Y3CuAl5 [P-62m] / GGA-PBEsol / mean atomic volume: 19.8 Å³/atom
Bi3Ag4Ba2Sb [C222, orthorhombic], Pb_Bi (5-fold site), 1 in 9 / GGA-PBEsol / length of lattice vector a: 6.929 Å / b: 6.936 Å / unit-cell parameter c: 11.55 Å / avg. dopant–NN distance (5 neighbors): 2.813 Å / relative change in mean atomic volume: -0.222 %